Calculated properties

delafossite CuInO2 (R-3m), (11-20) surface, 6.7 Å film by LDA+U (remark: doubtful: it includes the strain energy of another functional's geometry) => surface energy per unit area 1.15 J/m2
rhombohedral WSiC2 (R3m), neutral C vacancy defect (3-fold site), 28-atom cell by DFT (LDA) => electronic density of states near the Fermi level (within about 0.4 eV) 0.328 states/eV per atom